Computed values

Within r2SCAN, an intermetallic Cu$_3$Al$_2$(01-12) slab [R-3m, #166] is found to have a surface formation energy of 1.41 J m⁻².
Within r²SCAN+rVV10, against HSE06's band edges, an interstitial H atom (H$_{i}$) in BiInTe$_3$ (bismuth indium telluride) [P2$_1$/m, #11] is found to have a deepest defect level measured from the nearest band edge of 0.30 eV, an E$_C$ − E$_D$ of 0.30 eV, an acceptor transition level relative to the valence band maximum of 0.40 eV and an E$_f$(H_i⁺, E$_F$ = E$_{VBM}$) of 0.80 eV.
Within r2SCAN, MgZn$_2$S$_3$ (magnesium zinc sulfide) [Cmc2$_1$, #36] is found to have a mass density of 3.37 g/cm3, an energy relative to the most stable decomposition products of 17 meV/atom and an atomization energy per atom of 3.45 eV/atom.
Within evGW0, wurtsalt ZnZrN2 [P3m1] is found to have a calculated bandgap of 3.27 eV.